Simulation summary

InNiNb [F-43m, #216] by DFT-r2SCAN -> mean force-constant self-term for Nb 184 N/m, mean force-constant self-term for Ni 173 N/m, mean force-constant self-term for In 175 N/m
RhMgBa3O6 [R-3c, #167] by DFT-r2SCAN -> mean force-constant self-term for Ba 109 N/m, mean force-constant self-term for Mg 115 N/m, mean force-constant self-term for Rh 514 N/m, mean force-constant self-term for O 137 N/m
Sn2Lu [Cmcm, #63] by DFT-r2SCAN -> mean force-constant self-term for Lu 95 N/m, mean force-constant self-term for Sn 86 N/m
AlTeS3 [P2_1/c, #14] by r2SCAN+rVV10 -> mean force-constant self-term for Al 211 N/m, mean force-constant self-term for Te 146 N/m, mean force-constant self-term for S 134 N/m
Fe2K4O5 [P2_1/c, #14] by r2SCAN+U -> mean force-constant self-term for K 52 N/m, mean force-constant self-term for Fe 329 N/m, mean force-constant self-term for O 159 N/m
Tutton salt Tl2Mn(SO4)2·6H2O by r2SCAN+U+rVV10 -> mean force-constant self-term for Tl 32 N/m, mean force-constant self-term for Mn 162 N/m, mean force-constant self-term for H 254 N/m, mean force-constant self-term for S 1191 N/m, mean force-constant self-term for O 429 N/m
Ga2GeO5 [Cmcm] by DFT-r2SCAN -> mean force-constant self-term for Ga 297 N/m, mean force-constant self-term for Ge 439 N/m, mean force-constant self-term for O 271 N/m
HfSeS [P3m1, #156] by r2SCAN+rVV10 -> mean force-constant self-term for Hf 175 N/m, mean force-constant self-term for Se 130 N/m, mean force-constant self-term for S 134 N/m
CrGaS3 [C2/c, #15] by DFT-r2SCAN -> mean force-constant self-term for Ga 177 N/m, mean force-constant self-term for Cr 188 N/m, mean force-constant self-term for S 156 N/m
Cu2MoO5 [C2/m] by DFT-r2SCAN -> mean force-constant self-term for Cu 180 N/m, mean force-constant self-term for Mo 914 N/m, mean force-constant self-term for O 240 N/m
half-Heusler BiPdDy by DFT-r2SCAN -> mean force-constant self-term for Dy 114 N/m, mean force-constant self-term for Pd 91 N/m, mean force-constant self-term for Bi 122 N/m
ThO2 (thorium dioxide) [Fm-3m, #225] by DFT-r2SCAN -> mean force-constant self-term for Th 299 N/m, mean force-constant self-term for O 151 N/m
CuSe2O5 [C2/c] by r2SCAN+rVV10 -> mean force-constant self-term for Cu 212 N/m, mean force-constant self-term for Se 506 N/m, mean force-constant self-term for O 233 N/m
Ba3PdSn2O9 [P-3m1] by DFT-r2SCAN -> mean force-constant self-term for Ba 115 N/m, mean force-constant self-term for Pd 436 N/m, mean force-constant self-term for Sn 388 N/m, mean force-constant self-term for O 153 N/m
CeNi2As2 [P4/nmm] by DFT-r2SCAN -> mean force-constant self-term for Ce 104 N/m, mean force-constant self-term for Ni 100 N/m, mean force-constant self-term for As 150 N/m
WTa2Ba4O12 [R3m, #160] by DFT-r2SCAN -> mean force-constant self-term for Ba 109 N/m, mean force-constant self-term for Ta 529 N/m, mean force-constant self-term for W 710 N/m, mean force-constant self-term for O 204 N/m